amorphous SiO2 with 4.1 OH per nm², HfCl4 adsorbed on a full inhibitor layer of 1,3-diisopropylimidazol-2-ylidene (bound by IiPr + H* → C9H17N2*; 0.7 per nm²), 1.45 nm² cell, gas at 10 Pa by transition-state theory on optB88-vdW//r2SCAN+rVV10 (remark: not checked against measurements; one patch of a glass that a learned potential made; the slab has a lower form; with estimated vibrations) → log10 of the fractional coverage of physisorbed or chemisorbed intact molecules in equilibrium with the gas at 250 °C, not counting reactions 0.0
non-crystalline Al2O3 with 7.2 surface OH groups per square nanometer, reaction [C5H7O2]* + MoO2Cl2 → Cl* + [C5H7O2]MoO2Cl* at a full inhibitor layer of acetylacetone (enol) (bound by Hacac + OH* → C5H7O2* + H2O; 3.6 per nm²), less one molecule per cell,, 1.11 nm² slab cell, gas phase at 10 Pa by transition-state theory on HSE06-D3(BJ)//r2SCAN+rVV10 (remark: not checked against measurements; a surface atom is drawn up, over an unknown barrier; from a constrained structure, not a true saddle; one patch of a glass that a learned potential made; the product can fall back, so it assumes a further step that takes 1 s; the slab has a lower form; the top may be a constrained point on the way into the layer; with estimated vibrations) → log10 of the site-normalised net rate (s⁻¹) at 250 °C, parallel reactions not considered -11.7, log10 of the site-normalised net rate (s⁻¹) at 400 °C, parallel reactions not considered -12.1, log10 of the site-normalised net rate (s⁻¹) at 550 °C, parallel reactions not considered -12.3
gold (Fm-3m), niobium replacing gold at the intrinsic stacking fault on the (111) plane by r²SCAN (remark: not checked against measurements) → E_seg at the site nearest the fault plane, negative for binding 0.094 eV, E_seg at the most stable site near the fault, negative for binding 0.015 eV
the gas-phase reaction Ba(iPr-fmd)2 → Ba(iPr-fmd) + iPr-fmd, iPr-fmd: N,N'-diisopropylformamidinato by PBE0-D3(BJ) → d_min(Ba-N) to the leaving ligand in the reactant 2.590 Å, maximum Ba-N distance to the leaving ligand in the reactant 2.674 Å, total bond order to the leaving ligand (Wiberg-Mayer analysis) 0.34, q_Bader(LG), reactant (LG = leaving group) -0.80 e, vertical bond dissociation energy, electronic energy only 408 kJ/mol